First-principles data

Q: What does WC give for a neutral W vacancy (site 1 of 2) in Mo3 W4 (C2/m, monoclinic) (28-atom simulation cell, Mo-rich chemical potentials) (remark: doubtful: it includes the strain energy of another functional's geometry)?
A: The defect formation enthalpy ΔHf is 3.62 eV.

Task: estimate the r²SCAN result for a neutral As vacancy in As1 Co1 Ni1 (Pnma, orthorhombic) (24-site supercell, all Δμ = 0 relative to the elemental phases) (remark: doubtful: it includes the strain energy of another functional's geometry).
Answer: defect formation enthalpy ΔHf 2.52 eV

Q: What does LDA give for a neutral Sc vacancy in Bi3 O6 Sc1 (P2_1/c, monoclinic) (40-site supercell, all Δμ = 0 relative to the elemental phases) (remark: doubtful: it includes the strain energy of another functional's geometry)?
A: The defect formation enthalpy ΔHf is 11.18 eV.

Q: What does LDA give for a neutral Al vacancy (site 1 of 2) in Al4 Ga1 Se7 (Pmn2_1, orthorhombic) (24-site supercell, all Δμ = 0 relative to the elemental phases) (remark: doubtful: it includes the strain energy of another functional's geometry)?
A: The defect formation enthalpy ΔHf is 3.23 eV.

Q: What does LDA give for a neutral Pd vacancy in H5 K3 Pd1 (P4/mbm, tetragonal) (36-site supercell, all Δμ = 0 relative to the elemental phases) (remark: doubtful: it includes the strain energy of another functional's geometry)?
A: The defect formation enthalpy ΔHf is 3.05 eV.

Q: What does HSE06 give for a neutral Se vacancy in Cs1 Cu1 Se1 (Cmcm, orthorhombic) (36-site supercell, all Δμ = 0 relative to the elemental phases) (remark: doubtful: it includes the strain energy of another functional's geometry)?
A: The defect formation enthalpy ΔHf is 3.61 eV.

Task: estimate the MS-PBEl result for a neutral Te vacancy (next to 2 Cd and 2 Zn) in Cd1 Te3 Zn2 (C222_1, orthorhombic) (24-site supercell, all Δμ = 0 relative to the elemental phases) (remark: doubtful: it includes the strain energy of another functional's geometry).
Answer: defect formation enthalpy ΔHf 2.46 eV

Task: estimate the LDA result for a neutral Si vacancy (next to 1 Ge and 3 Sn) in Ge1 Si3 Sn1 (C2/m, monoclinic) (30-site supercell, all Δμ = 0 relative to the elemental phases).
Answer: defect formation enthalpy ΔHf 1.27 eV

Q: What does PET-OMat-S+D3(BJ) (machine-learned potential) give for a neutral S vacancy (site 1 of 6) in Cd1 Hg3 S6 Zn2 (P3m1, trigonal) (36-site supercell, all Δμ = 0 relative to the elemental phases)?
A: The defect formation enthalpy ΔHf is 1.57 eV.

Q: What does PBEsol give for a neutral Ti-on-Sb antisite defect (next to 10 Ti) in Pd1 Sb5 Ti10 (C2, monoclinic) (32-site supercell, all Δμ = 0 relative to the elemental phases)?
A: The defect formation enthalpy ΔHf is 2.15 eV.

Q: What does SevenNet-0 (machine-learned potential) give for a neutral Sc-on-Ni antisite (site 2 of 2) in ScNi2Zn10 (P-1) (26-atom cell, from the pure elements)?
A: The defect formation enthalpy ΔHf is 0.56 eV.

Q: What does HSE06 give for a neutral Si vacancy (site 9 of 9) in C2 Ge1 Si9 (Pmm2, orthorhombic) (48-site supercell, all Δμ = 0 relative to the elemental phases) (remark: doubtful: it includes the strain energy of another functional's geometry)?
A: The defect formation enthalpy ΔHf is 1.57 eV.

Task: estimate the PBEsol result for a neutral Ga-on-P antisite (site 7 of 7) in In3Ga4P7 (R3m) (42-atom cell, from the pure elements) (remark: doubtful).
Answer: defect formation enthalpy ΔHf 2.15 eV

Task: estimate the r²SCAN result for a neutral Se vacancy (site 3 of 5) in WMo3Se5Te3 (Pm) (24-atom cell, from the pure elements) (remark: doubtful: it includes the strain energy of another functional's geometry).
Answer: defect formation enthalpy ΔHf 3.22 eV

Q: What does r²SCAN give for a neutral As vacancy (site 3 of 3) in In4Ga2As3Sb3 (Pm) (24-atom cell, from the pure elements)?
A: The defect formation enthalpy ΔHf is 2.67 eV.

Q: What does SevenNet-0 (machine-learned potential) give for a neutral Mg vacancy (next to 3 Ni and 5 Rh) in Mg4Rh3Ni (R-3m) (32-atom cell, from the pure elements)?
A: The defect formation enthalpy ΔHf is 3.47 eV.

Task: estimate the PBEsol result for a neutral Ca-on-Ru antisite defect in Ca1 La2 O6 Ru1 (P2_1/c, monoclinic) (40-site supercell, all Δμ = 0 relative to the elemental phases).
Answer: defect formation enthalpy ΔHf -3.37 eV

Task: estimate the r²SCAN result for a neutral Se vacancy (4-fold site) in TlCuZrSe3 (Cmcm) (36-atom cell, from the pure elements).
Answer: defect formation enthalpy ΔHf 2.85 eV

Task: estimate the r²SCAN result for a neutral Ga-on-In antisite defect in Ga1 In1 Se3 (Cc, monoclinic) (30-site supercell, all Δμ = 0 relative to the elemental phases).
Answer: defect formation enthalpy ΔHf 0.00 eV

Q: What does LDA give for a neutral Mg vacancy (site 1 of 3) in Cd2 Hg1 Mg3 S6 (Cm, monoclinic) (36-site supercell, all Δμ = 0 relative to the elemental phases) (remark: doubtful: it includes the strain energy of another functional's geometry)?
A: The defect formation enthalpy ΔHf is 6.20 eV.

Task: estimate the PBEsol result for neutral H in an interstitial position in N1 Nb1 Ta1 (P-3m1, trigonal) (24-site supercell, all Δμ = 0 relative to the elemental phases).
Answer: defect formation enthalpy ΔHf -0.01 eV

Q: What does r²SCAN+SOC give for a neutral Ag vacancy (next to 3 S and 1 Se) in Ag2TeS2Se (Cc) (48-atom cell, from the pure elements) (remark: doubtful: it includes the strain energy of another functional's geometry)?
A: The defect formation enthalpy ΔHf is 1.06 eV.

Q: What does PET-MAD-S 1.6+D3(BJ) (machine-learned potential) give for a neutral Se vacancy (site 1 of 4) in GaAlTeSe (P3m1) (48-atom cell, from the pure elements)?
A: The defect formation enthalpy ΔHf is 3.66 eV.

Task: estimate the PBEsol result for a neutral Ga-on-Sb antisite defect in B4 Ga1 P4 Sb1 (I-4, tetragonal) (40-site supercell, all Δμ = 0 relative to the elemental phases).
Answer: defect formation enthalpy ΔHf 1.50 eV

Task: estimate the r²SCAN+SOC result for a neutral As vacancy (8-fold site) in As3 Ca6 O2 (I4/mmm, tetragonal) (33-site supercell, all Δμ = 0 relative to the elemental phases) (remark: doubtful: it includes the strain energy of another functional's geometry).
Answer: defect formation enthalpy ΔHf 1.30 eV

Task: estimate the PBEsol+D3(BJ) result for a neutral Ge interstitial in SnGeS2Se2 (P3m1) (24-atom cell, from the pure elements) (remark: doubtful: it includes the strain energy of another functional's geometry).
Answer: defect formation enthalpy ΔHf -0.66 eV

Task: estimate the PET-OMat-S (machine-learned potential) result for a neutral Ag vacancy in Ag1 K1 P1 Rb1 (P2_1/m, monoclinic) (32-site supercell, all Δμ = 0 relative to the elemental phases) (remark: doubtful: the cell isn't fully relaxed).
Answer: defect formation enthalpy ΔHf 1.18 eV

Q: What does r²SCAN give for neutral interstitial Se in Sc6 Se1 Te2 (C2/m, monoclinic) (27-site supercell, all Δμ = 0 relative to the elemental phases)?
A: The defect formation enthalpy ΔHf is -1.32 eV.

Task: estimate the SevenNet-0+D3(BJ) (machine-learned potential) result for a neutral As vacancy (site 4 of 8) in Al1 As8 In7 (R3m, rhombohedral) (48-site supercell, all Δμ = 0 relative to the elemental phases).
Answer: defect formation enthalpy ΔHf 1.29 eV

Q: What does HSE06 give for a neutral F vacancy (11-fold site) in F7 I1 Pb4 (Cmcm, orthorhombic) (24-site supercell, all Δμ = 0 relative to the elemental phases) (remark: doubtful: it includes the strain energy of another functional's geometry)?
A: The defect formation enthalpy ΔHf is 4.97 eV.

Task: estimate the r²SCAN result for a neutral Ti vacancy in Ti2FeCoSb2 (I-42d) (24-atom cell, from the pure elements) (remark: doubtful).
Answer: defect formation enthalpy ΔHf 2.76 eV

Task: estimate the LDA result for a neutral Y-on-Sc antisite defect in Sc2 Y3 (R-3m, rhombohedral) (35-atom simulation cell, Y-rich chemical potentials) (remark: doubtful: it includes the strain energy of another functional's geometry).
Answer: defect formation enthalpy ΔHf -0.03 eV